First-principles data

ordered GeS0.5Te0.5 [Cm], (010) facet, 4.0 Å thick by DFT-PBE → surface energy 0.2 J/m2
Al3 As1 P2 [P3m1], (11-20) facet, 7.8 Å thick by DFT (LDA) (remark: doubtful: it includes the strain energy of another functional's geometry) → surface energy 1.0 J/m2
Fe1 Sb2 [Pnnm], (001) facet, 7.8 Å thick by DFT-PBE (remark: doubtful: it includes the strain energy of another functional's geometry) → surface energy 1.3 J/m2
O4 Si1 Zr1 [F-43m], (110) facet, 8.8 Å thick by DFT-PBEsol → surface energy 1.5 J/m2
alpha-cristobalite SiO2, (100) facet, 10.1 Å thick by DFT-PBE (remark: doubtful: it includes the strain energy of another functional's geometry) → surface energy 1.9 J/m2; vs measured: SiO2 (phase not stated): mean surface energy 0.2577 J/m² (powder, filler surface in air, sum of dispersion and polar components, gravimetric wetting measurement)
ordered In0.4Ga0.4Al0.2Sb [R3m], (11-20) facet, 9.0 Å thick by DFT-PBEsol (remark: doubtful: it includes the strain energy of another functional's geometry) → surface energy 0.5 J/m2
I5 La3 Si1 [P-1], (100) facet, 7.8 Å thick by DFT-PBEsol → surface energy 0.3 J/m2
Mo1 Si6 W2 [C2/m], (100) facet, 7.8 Å thick by DFT-PBEsol → surface energy 2.7 J/m2
ordered Cs0.5Na0.5F [R-3m], (11-20) facet, 3.8 Å thick by PET-MAD-S 1.6+D3(BJ) (machine-learned potential) → surface energy 0.2 J/m2
Au2 Ti1 [I4/mmm], (110) facet, 7.2 Å thick by DFT-PBEsol → surface energy 1.4 J/m2
Al2 Nb1 Ru4 Ti1 [R-3m], (10-10) facet, 6.3 Å thick by DFT (r2SCAN) (remark: doubtful: it includes the strain energy of another functional's geometry) → surface energy 3.0 J/m2
Co1 Rh1 [R-3m], (11-20) facet, 9.1 Å thick by MACE-MPA-0 (machine-learned potential) → surface energy 2.3 J/m2